First-principles data

AgNiO2 (space group C2/c), (001) surface, 5.0 Å film by r2SCAN -> electron affinity χ 5.14 eV
Nb2BGe (space group P63/mmc), neutral Ge vacancy, 32-atom cell, from the pure elements by PET-OMAD-S (machine-learned potential) -> E_form 2.48 eV
BeZn3S4 (space group I-42m), (100) surface, 10.5 Å film by HSE06 -> electron affinity χ 4.71 eV
Cs2RbScF6, slab model of the (110) surface, slab thickness of about 13 Å, indexed in the ordered cell, F atoms nearest the surface replaced with Cl by HSE06 -> calculated min. direct gap 4.651 eV
FeNi4 (space group No. 12) by PET-OMat-S (machine-learned potential) -> lowest zone-center optical phonon frequency (negative if imaginary) 157.8 cm-1
V6RhGa (space group No. 200), Vac_Ga^0 center, 32-atom host supercell by r2SCAN+SOC -> average DOS within approximately ±0.4 eV of the Fermi level 1.036 states/eV per atom
ScPd2Ag (space group No. 123), Pd_Ag^0 center, supercell size: 32 atoms, reference: pure elements by optPBE-vdW -> E_form -1.31 eV
BaCaAg2SeTeF2 (space group No. 44) by r2SCAN -> conduction-band effective mass 0.30 m_0
CaMgTi4O8 (space group No. 38) by r2SCAN -> θ_D^el 680.1 K
Mn6Co6WGe5 (space group No. 189), intermediate pair configuration by BEEF-vdW (remark: doubtful: it includes the strain energy of another functional's geometry) -> defect pairing energy (negative when pairing is favourable) -0.032 eV
Pt5NiAl9 (space group No. 156), V_Al^0 center (site 1 of 9), supercell size: 45 atoms, reference: pure elements by PET-OMAD-S (machine-learned potential) -> E_form 2.24 eV
Zr3CP (space group No. 63) by HSE06 (remark: doubtful: it includes the strain energy of another functional's geometry) -> formation energy -1.21 eV atom⁻¹
InGa3Te3Se (space group No. 156), As_Se center, substitution level 1/4 by SevenNet-0+D3(BJ) (machine-learned potential) -> substitution energy E_sub 1.20 eV
BaSrAu4 (space group No. 191), V_Au^0 center, supercell size: 24 atoms, reference: pure elements by MACE-MPA-0 (machine-learned potential) -> E_form 0.99 eV
Y4FeGa12 (space group No. 229), V_Y^0 center, supercell size: 34 atoms, reference: pure elements by PBEsol (remark: doubtful) -> E_form 3.28 eV
VSnS4 (space group Imma), (110) surface, 7.4 Å film by PBEsol (remark: doubtful) -> net magnetization 0.11 μ_B/atom